Within G0W0@ωB97X-D3(BJ)//ωB97X-D3(BJ), gaseous InMe2(CH2tBu) (name: dimethyl(neopentyl)indium) (remark: not checked against measurements) is found to have a binding energy of occupied level 14 (counted from the highest, with levels of like energy grouped) of 22.2 eV, a binding energy of occupied level 15 (counted from the highest, with levels of like energy grouped) of 23.6 eV, a binding energy of occupied level 16 (counted from the highest, with levels of like energy grouped) of 23.7 eV and a binding energy of occupied level 17 (counted from the highest, with levels of like energy grouped) of 25.6 eV.

Within r2SCAN+rVV10, the reaction Ge-H* + Ti(OiPr)4 → Ge-OiPr* + TiH(OiPr)3 (ligand's swap with surface hydrogen) on 2×1-reconstructed Ge(100) with each dimer atom terminated by one H (in-plane supercell area 1.28 nm²) (remark: not checked against measurements; crowded by its periodic images) is found to have an activation barrier (from the adsorbed state) of 1.27 eV, a transition-state energy (relative to the separated reactants) of 0.49 eV and a reverse barrier (from the adsorbed products) of 0.10 eV.